Within DFT-r2SCAN, Mg2GaSbO6 (R3) (at 300 K) is found to have a lattice thermal conductivity along the a axis of 12 W/mK, a lattice thermal conductivity along the b axis of 12 W/mK and a κ_lat (c axis) of 14 W/mK.

AgGa5Se4S4 (P-42m) (at 300 K) was studied in DFT-r2SCAN, where its lattice thermal conductivity along the a axis equals 3.8 W/mK, its lattice thermal conductivity along the b axis equals 3.8 W/mK and its κ_lat (c axis) equals 1.0 W/mK.